Calculations on the reaction [TiO(OH)4]²⁻ + C6H6O ⇌ [TiO(C6H5O)(OH)3]²⁻ + H2O in aqueous solution (ligand, in any protonation state: phenolate) with PBE0-D3(BJ)/SMD//B3LYP-D4 with no outer waters (remark: not checked against measurements, and ωB97M-V/SMD's mean absolute error on binding constants is 9.3 log units) yield a base-10 logarithm of the equilibrium constant at 25 °C of 3.2.
With ωB97M-V/C-PCM//B3LYP-D4 with no outer waters, we obtain for the ligand-exchange equilibrium [MoO2(C3H2O4)(OH)(H2O)]⁻ + C3H4O4 ⇌ [MoO2(C3H2O4)(C3H3O4)(H2O)]⁻ + H2O in water (ligand, in any protonation state: malonate) (remark: not checked against measurements, and ωB97M-V/SMD's mean absolute error on binding constants is 9.3 log units) a base-10 logarithm of the equilibrium constant at 25 °C of 0.1.
Calculations on the aqueous equilibrium [TeO(OH)5]⁻ + C4H6O6 ⇌ [Te(C4H3O6)(OH)4]⁻ + 2 H2O (ligand, in any protonation state: L-tartrate) with r²SCAN-D4/SMD//B3LYP-D4 with 12 explicit outer waters (remark: not checked against measurements, and ωB97M-V/SMD's mean absolute error on binding constants is 2.5 log units) yield a base-10 logarithm of the equilibrium constant at 25 °C of 5.2.
With LC-ωPBE-D3(BJ)/SMD//B3LYP-D4 with no outer waters, we obtain for the aqueous equilibrium [Ge(OH)5]⁻ + C9H7NO ⇌ [Ge(C9H6NO)(OH)4]⁻ + H2O (ligand, in any protonation state: 8-hydroxyquinolinate) (remark: not checked against measurements, and ωB97M-V/SMD's mean absolute error on binding constants is 9.3 log units) a base-10 logarithm of the equilibrium constant at 25 °C of 2.9.
Calculations on the association of [As(C3H2O4)(OH)4]⁻ with C3H4O4 in aqueous solution, yielding [As(C3H3O4)2(OH)4]⁻ (ligand, in any protonation state: malonate) with r²SCAN-D4/SMD//B3LYP-D4 with no outer waters (remark: not checked against measurements, and ωB97M-V/SMD's mean absolute error on binding constants is 9.3 log units) yield a base-10 logarithm of the equilibrium constant at 25 °C of -2.3.
Calculations on the reaction [Hf(C3H2O4)(OH)4]²⁻ + C3H4O4 ⇌ [Hf(C3H2O4)2(OH)2]²⁻ + 2 H2O in aqueous solution (ligand, in any protonation state: malonate) with r²SCAN-D4/SMD//B3LYP-D4 with 12 explicit outer waters (remark: not checked against measurements, and ωB97M-V/SMD's mean absolute error on binding constants is 2.5 log units) yield a base-10 logarithm of the equilibrium constant at 25 °C of 7.6.
With ωB97M-V/C-PCM//B3LYP-D4 with no outer waters, we obtain for the conversion of [TeO(OH)2(H2O)] to [Te(C3H3O4)(OH)3] in water with uptake of C3H4O4 and release of H2O (ligand, in any protonation state: malonate) (remark: not checked against measurements, and ωB97M-V/SMD's mean absolute error on binding constants is 9.3 log units) a base-10 logarithm of the equilibrium constant at 25 °C of 4.9.
Calculations on the aqueous equilibrium [Hf(OH)2(H2O)6]²⁺ + C7H6O3 ⇌ [Hf(C7H4O3)(H2O)6]²⁺ + 2 H2O (ligand, in any protonation state: salicylate) with PBE0-D3(BJ)/SMD//B3LYP-D4 with 12 explicit outer waters (remark: not checked against measurements, and ωB97M-V/SMD's mean absolute error on binding constants is 2.5 log units) yield a base-10 logarithm of the equilibrium constant at 25 °C of 9.8.
Calculations on the aqueous ligand-exchange step [TaO(OH)4(H2O)]⁻ + C4H6O5 = [Ta(C4H3O5)(OH)3]⁻ + 3 H2O (ligand, in any protonation state: L-malate) with PBE0-D3(BJ)/SMD//B3LYP-D4 with no outer waters (remark: not checked against measurements, and ωB97M-V/SMD's mean absolute error on binding constants is 9.3 log units) yield a base-10 logarithm of the equilibrium constant at 25 °C of 18.9.
With LC-ωPBE-D3(BJ)/SMD//B3LYP-D4 with no outer waters, we obtain for the association of [WO3(OH)]⁻ with C2H5NO2 in aqueous solution, yielding [WO2(C2H4NO2)(OH)2]⁻ (ligand, in any protonation state: acetohydroxamate) (remark: not checked against measurements, and ωB97M-V/SMD's mean absolute error on binding constants is 9.3 log units) a base-10 logarithm of the equilibrium constant at 25 °C of 3.5.
With LC-ωPBE-D3(BJ)/SMD//B3LYP-D4 with no outer waters, we obtain for the reaction [Hf(C6H4O2)(OH)4]²⁻ + C6H6O2 ⇌ [Hf(C6H4O2)2(OH)2]²⁻ + 2 H2O in aqueous solution (ligand, in any protonation state: catecholate) (remark: not checked against measurements, and ωB97M-V/SMD's mean absolute error on binding constants is 9.3 log units) a base-10 logarithm of the equilibrium constant at 25 °C of 9.8.
Calculations on the ligand exchange reaction [Zr(C5H7O2)(OH)(H2O)4]²⁺ + C5H8O2 → [Zr(C5H7O2)2(H2O)4]²⁺ + H2O in water (ligand, in any protonation state: acetylacetonate) with ωB97M-V/C-PCM//B3LYP-D4 with no outer waters (remark: not checked against measurements, and ωB97M-V/SMD's mean absolute error on binding constants is 9.3 log units) yield a base-10 logarithm of the equilibrium constant at 25 °C of 7.0.